Calculated properties

* gaseous n-C4F9, name: nonafluorobutyl radical: ωB97M-V without VV10//ωB97X-D3(BJ) net dipole moment 0.50 D
* gaseous Ti(C5Me5)(C6H13N2)(Me)2 (C6H13N2 has SMILES CCN=C(C)[N-]CC), from the crystal with space group P212121, 4 formula units per primitive cell, hypothetical packing copied from the Hf analogue: rev-vdW-DF2 permanent electric dipole moment (μ) 3.12 D, mean bond length ⟨d(Ti–N)⟩ 2.152 Å, mean bond length ⟨d(Ti–C)⟩ 2.318 Å
* two-atom system of uncharged Ne and Ti in free space, lowest state identified, negative values mean the titanium end is negative: scalar-relativistic r2SCAN dipole moment at a separation of 0.125 Å -1.17 D, dipole moment at a separation of 0.15 Å -1.21 D, dipole moment at a separation of 0.2 Å -1.23 D, dipole moment at a separation of 0.25 Å 3.03 D, dipole moment at a separation of 0.3 Å 2.99 D, dipole moment at a separation of 0.35 Å 2.98 D
* gaseous HfCp2(NEt2)2: PBE0-D3(BJ) magnitude of the dipole moment 0.49 D, E(HOMO) -5.27 eV, theoretical H-L gap 4.96 eV, ZPE 1175.4 kJ mol⁻¹, S°(298 K) 665 J/(mol K), strongest infrared absorption peak, harmonic wavenumber 818 cm^-1
* two-atom system of uncharged N and Bi in free space, lowest state identified, negative values mean the bismuth end is negative: scalar-relativistic r2SCAN dipole moment at a separation of 0.2 Å 0.93 D, dipole moment at a separation of 0.25 Å -1.79 D, dipole moment at a separation of 0.3 Å 1.17 D, dipole moment at a separation of 0.35 Å 1.63 D, dipole moment at a separation of 0.4 Å 1.56 D, dipole moment at a separation of 0.45 Å 1.82 D
* gaseous AsF2: PBE0-D3(BJ) magnitude of the dipole moment 2.23 D, E(HOMO) -6.63 eV, theoretical H-L gap 3.70 eV, ZPE 9.9 kJ mol⁻¹, S°(298 K) 277 J/(mol K), strongest infrared absorption peak, harmonic wavenumber 682 cm^-1
* gaseous W(NtBu)2(OH)2: PBE0-D3(BJ) magnitude of the dipole moment 1.33 D, E(HOMO) -6.73 eV, theoretical H-L gap 6.17 eV, ZPE 736.8 kJ mol⁻¹, S°(298 K) 563 J/(mol K), strongest infrared absorption peak, harmonic wavenumber 1308 cm^-1
* gaseous Pt(NH2NH)Cl(CO)2: ωB97X-D3(BJ) net dipole moment 3.36 D
* gaseous Ir(allyl)(CO), name: (allyl)(carbonyl)iridium: ωB97M-V without VV10//ωB97X-D3(BJ) net dipole moment 2.19 D
* an isolated pair of neutral V and Hf atoms, lowest electronic state found, positive if the Hf end is positive: scalar-relativistic r2SCAN dipole moment at a separation of 1.3 Å -0.38 D, dipole moment at a separation of 1.4 Å -0.23 D, dipole moment at a separation of 1.5 Å -1.39 D, dipole moment at a separation of 1.6 Å -1.30 D, dipole moment at a separation of 1.8 Å -1.12 D, dipole moment at a separation of 2 Å -1.09 D
* an isolated pair of neutral P and Ru atoms, lowest electronic state found, positive if the Ru end is positive: scalar-relativistic r2SCAN dipole moment at a separation of 0.2 Å 0.44 D, dipole moment at a separation of 0.25 Å -0.78 D, dipole moment at a separation of 0.3 Å -1.76 D, dipole moment at a separation of 0.35 Å 0.24 D, dipole moment at a separation of 0.4 Å -0.49 D, dipole moment at a separation of 0.45 Å -0.52 D
* gaseous AlH2(NCO), name: dihydrido(isocyanato)aluminium: ωB97M-V without VV10//ωB97X-D3(BJ) net dipole moment 2.16 D
* an isolated pair of neutral Ga and Zr atoms, lowest electronic state found, positive if the Zr end is positive: scalar-relativistic r2SCAN dipole moment at a separation of 2.2 Å 2.21 D, dipole moment at a separation of 2.4 Å 2.53 D
* two-atom system of uncharged B and I in free space, lowest state identified, negative values mean the iodine end is negative: scalar-relativistic r2SCAN dipole moment at a separation of 1.1 Å 4.31 D, dipole moment at a separation of 1.2 Å 4.92 D, dipole moment at a separation of 1.3 Å 5.14 D, dipole moment at a separation of 1.4 Å 5.13 D, dipole moment at a separation of 1.5 Å 4.93 D, dipole moment at a separation of 1.6 Å 4.59 D
* gaseous BH2(OSiMe3), name: (trimethylsiloxy)borane: ωB97M-V without VV10//ωB97X-D3(BJ) net dipole moment 1.78 D
* gaseous Co(CO)(NO)(PH3), name: carbonyl(nitrosyl)(phosphine)cobalt: ωB97M-V without VV10//ωB97X-D3(BJ) (remark: spin-contaminated) net dipole moment 4.55 D
* two-atom system of uncharged Fe and Hf in free space, lowest state identified, negative values mean the hafnium end is negative: scalar-relativistic r2SCAN dipole moment at a separation of 0.7 Å 4.41 D, dipole moment at a separation of 0.8 Å 0.61 D, dipole moment at a separation of 0.9 Å 0.75 D, dipole moment at a separation of 1 Å 0.74 D, dipole moment at a separation of 1.1 Å 0.65 D, dipole moment at a separation of 1.2 Å 0.52 D
* gaseous Cu(C15H21N2)2 (C15H21N2 has SMILES CN=C(C=C(C)[N-]CC(C)C)c1ccccc1), from the crystal with space group C2/c, 2 formula units per primitive cell: rev-vdW-DF2 permanent electric dipole moment (μ) 0.05 D, lowest harmonic vibrational frequency 18 cm^-1, mean bond length ⟨d(Cu–N)⟩ 1.960 Å
* gaseous BF3(thf), name: trifluoro(tetrahydrofuran)boron: ωB97M-V without VV10//ωB97X-D3(BJ) net dipole moment 6.53 D
* gaseous RuCl: PBE0-D3(BJ) (remark: spin-orbit coupling is treated only roughly) magnitude of the dipole moment 4.83 D, E(HOMO) -6.01 eV, theoretical H-L gap 3.17 eV, ZPE 2.1 kJ mol⁻¹, S°(298 K) 251 J/(mol K), strongest infrared absorption peak, harmonic wavenumber 357 cm^-1
* gaseous IrI, name: iridium monoiodide: ωB97M-V without VV10//ωB97X-D3(BJ) net dipole moment 2.97 D
* gaseous IrH(acac)(CH3)(CO)2, acac: acetylacetonate: ωB97X-D3(BJ) (remark: a species has a lower, rearranged form) net dipole moment 2.68 D
* gaseous Ti(NMe2)4(OMe2): PBE0-D3(BJ) magnitude of the dipole moment 1.08 D, E(HOMO) -5.81 eV, theoretical H-L gap 5.32 eV, ZPE 1069.0 kJ mol⁻¹, S°(298 K) 729 J/(mol K), strongest infrared absorption peak, harmonic wavenumber 991 cm^-1
* gaseous TiC14H32N2O4, the monomer of Ti2(C6H12O2)2(dmae)4 (C6H12O2 has SMILES CC(C)([O-])C(C)(C)[O-]), from the crystal with space group P-1, 1 formula unit per primitive cell: rev-vdW-DF2 permanent electric dipole moment (μ) 2.29 D
* two-atom system of uncharged Zn and As in free space, lowest state identified, negative values mean the arsenic end is negative: scalar-relativistic r2SCAN dipole moment at a separation of 0.25 Å 3.34 D, dipole moment at a separation of 0.3 Å 2.66 D, dipole moment at a separation of 0.35 Å 0.42 D, dipole moment at a separation of 0.4 Å 0.56 D, dipole moment at a separation of 0.45 Å 2.03 D, dipole moment at a separation of 0.5 Å 2.05 D
* two-atom system of uncharged S and V in free space, lowest state identified, negative values mean the vanadium end is negative: scalar-relativistic r2SCAN dipole moment at a separation of 0.5 Å 3.96 D, dipole moment at a separation of 0.6 Å 2.17 D, dipole moment at a separation of 0.7 Å 1.30 D, dipole moment at a separation of 0.8 Å 1.60 D, dipole moment at a separation of 0.9 Å 2.31 D, dipole moment at a separation of 1 Å 2.10 D
* gaseous Cu(hfac)(thf), hfac: hexafluoroacetylacetonato, thf: tetrahydrofuran: PBE0-D3(BJ) magnitude of the dipole moment 7.97 D, E(HOMO) -5.91 eV, theoretical H-L gap 3.99 eV, ZPE 488.1 kJ mol⁻¹, S°(298 K) 618 J/(mol K), strongest infrared absorption peak, harmonic wavenumber 1183 cm^-1
* gaseous Mo(CO)(N2), name: carbonyl(dinitrogen)molybdenum: ωB97M-V without VV10//ωB97X-D3(BJ) (remark: a ground state's spin is unsure) net dipole moment 2.52 D
* gaseous BCl2(OPh), name: dichloro(phenoxy)borane: ωB97M-V without VV10//ωB97X-D3(BJ) net dipole moment 2.23 D
* gaseous GaC6H17N2, the monomer of Ga2(C4H11N2)2(Me)4 (C4H11N2 has SMILES CC(C)(C)N[NH-]), from the crystal with space group Pca21, 4 formula units per primitive cell, an ordered model of a disordered crystal: rev-vdW-DF2 permanent electric dipole moment (μ) 1.02 D
* gaseous InH2Ph: PBE0-D3(BJ) magnitude of the dipole moment 0.77 D, E(HOMO) -7.35 eV, theoretical H-L gap 5.57 eV, ZPE 267.5 kJ mol⁻¹, S°(298 K) 360 J/(mol K), strongest infrared absorption peak, harmonic wavenumber 1804 cm^-1
* gaseous Mo(SiH3O)(OH)I2: ωB97X-D3(BJ) net dipole moment 1.49 D